{"compound": "rutile (titanium(IV) oxide)", "system": "technetium replacing titanium (Tc_Ti), charge -1, spin 1, about D2h symmetry, nucleus: Ti with 6 O at 1.86 to 2.05 Å, 2.84 Å from the atom with the most spin, mean of 2 alike", "method": "PBEsol on HSE06 geometries", "remark": "hardly checked against measurements for such a metal; much of the isotropic part may be the PAW potential's error; the orbital term is left out, and may be large", "⁴⁷Ti Fermi contact term a_iso [MHz]": -0.79}